When NbRe3 [P42/mmc] is calculated with r2SCAN, the ρ is 17.42 g cm⁻³, the mean distance to the closest neighbouring atom is 2.559 Å, the a-axis length is 5.028 Å, the c lattice constant is 4.914 Å and the average distance from the Re site to its first coordination shell is 2.865 Å.
When MgTaN2 [R-3m] is calculated with PBEsol, the ρ is 9.421 g cm⁻³, the mean distance to the closest neighbouring atom is 2.165 Å, the a-axis length is 3.033 Å, the c lattice constant is 15.49 Å and the ⟨d_NN⟩ (Mg site, 6-fold coordination) is 2.195 Å.
When MgCdSnSe2S [Cm] is calculated with HSE06, the ρ is 5.422 g cm⁻³, the mean distance to the closest neighbouring atom is 2.771 Å, the a-axis length is 20.93 Å, the unit-cell parameter b is 3.992 Å, the c lattice constant is 6.917 Å and the conventional unit-cell parameter β is 109.2 deg.
When trigonal Hg5Se4Te2Zn [P3m1] is calculated with r2SCAN, the ρ is 7.470 g cm⁻³, the mean distance to the closest neighbouring atom is 2.668 Å, the a-axis length is 4.394 Å, the c lattice constant is 21.79 Å and the ⟨d_NN⟩ (Zn site, 4-fold coordination) is 2.625 Å.
When rhombohedral O2Pt [R-3m] is calculated with HSE06+D3, the ρ is 10.49 g cm⁻³, the mean distance to the closest neighbouring atom is 2.014 Å, the a-axis length is 3.097 Å and the ⟨d_NN⟩ (Pt site, 6-fold coordination) is 2.014 Å. Experimentally, O2Pt (P-3m1) has a density of 10.2 g/cm³.
We ran r2SCAN on orthorhombic La3O7Ta [C2221] and found that its ρ is 7.031 g cm⁻³, its mean distance to the closest neighbouring atom is 2.159 Å, its a-axis length is 7.742 Å, its unit-cell parameter b is 11.07 Å, its c lattice constant is 7.821 Å and its average distance from the La site to its first coordination shell is 2.492 Å.
When SrCdSi [P63/mmc] is calculated with r2SCAN, the ρ is 4.758 g cm⁻³, the mean distance to the closest neighbouring atom is 2.898 Å, the a-axis length is 4.551 Å, the c lattice constant is 8.879 Å and the ⟨d_NN⟩ (Cd site, 3-fold coordination) is 2.627 Å.
We ran r2SCAN on Cu4SiGeS6 [Cm] and found that its ρ is 4.233 g cm⁻³, its mean distance to the closest neighbouring atom is 2.202 Å, its a-axis length is 6.434 Å, its unit-cell parameter b is 11.01 Å, its c lattice constant is 6.434 Å and its conventional unit-cell parameter β is 109.7 deg.
We ran HSE06 on rhombohedral As2BaO11Sb2 [R-3m] and found that its ρ is 4.741 g cm⁻³, its mean distance to the closest neighbouring atom is 1.812 Å, its a-axis length is 5.408 Å, its c lattice constant is 29.32 Å and its ⟨d_NN⟩ (Sb site, 6-fold coordination) is 1.945 Å.
When cubic Cu4MgNb [F-43m] is calculated with r2SCAN, the ρ is 7.525 g cm⁻³, the mean distance to the closest neighbouring atom is 2.577 Å, the a-axis length is 6.895 Å and the ⟨d_NN⟩ (Nb site, 16-fold coordination) is 2.890 Å.
When monoclinic AsBr3Sb2Sr6 [C2/m] is calculated with r2SCAN, the ρ is 4.180 g cm⁻³, the mean distance to the closest neighbouring atom is 3.177 Å, the a-axis length is 8.173 Å, the unit-cell parameter b is 14.19 Å, the c lattice constant is 7.905 Å and the conventional unit-cell parameter β is 110.0 deg.
We ran HSE06 on rhombohedral AuBiTe2 [R-3m] and found that its ρ is 6.980 g cm⁻³, its mean distance to the closest neighbouring atom is 2.705 Å, its a-axis length is 4.670 Å, its c lattice constant is 24.99 Å and its ⟨d_NN⟩ (Bi site, 6-fold coordination) is 3.137 Å.
We ran r2SCAN on orthorhombic Si4Ti3W3 [Amm2] and found that its ρ is 9.229 g cm⁻³, its mean distance to the closest neighbouring atom is 2.469 Å, its a-axis length is 3.434 Å, its unit-cell parameter b is 9.225 Å, its c lattice constant is 9.173 Å and its average distance from the W site to its first coordination shell is 2.567 Å.
When LaRh2Si2N [I4/mmm] is calculated with r2SCAN, the ρ is 7.244 g cm⁻³, the mean distance to the closest neighbouring atom is 2.121 Å, the a-axis length is 4.027 Å, the c lattice constant is 11.73 Å and the ⟨d_NN⟩ (Rh site, 4-fold coordination) is 2.346 Å.
We ran r2SCAN+D3(BJ) on monoclinic ordered In0.25Ga0.75Te0.25Se0.25S0.5 [Cm] and found that its ρ is 4.716 g cm⁻³, its mean distance to the closest neighbouring atom is 2.426 Å, its a-axis length is 16.64 Å, its unit-cell parameter b is 3.839 Å, its c lattice constant is 6.596 Å and its conventional unit-cell parameter β is 96.56 deg.
When tetragonal CrGeSn [I4mm] is calculated with r2SCAN, the ρ is 8.303 g cm⁻³, the mean distance to the closest neighbouring atom is 2.606 Å, the mean Sn–neighbor distance (14 nearest neighbors) is 2.990 Å and the mean Ge–neighbor distance (14 nearest neighbors) is 2.948 Å.